lillianite (Pb3Bi2S6) was studied in r2SCAN+D4, where its formation energy equals -0.57 eV per atom.
cubic Y2O3 (Ia-3) was studied in PBE, where its formation energy equals -3.58 eV per atom. In the lab, it shows a formation enthalpy of -1907 kJ/mol (298 K).
Within r²SCAN, zinc blende BP is found to have a formation energy of -0.48 eV per atom. As measured, BP (F-43m) has a formation enthalpy of -29 kcal/mol (cubic, 295 K, from violet phosphorus).
KCu3S2 (C2/m) was studied in SCAN, where its formation energy equals -0.57 eV per atom.